## hcp Fe, substitutional Ta, 1 in every 36 substituted
r2SCAN+rVV10 results
remark: doubtful: it includes the strain energy of another functional's geometry
substitution energy: -15.45 eV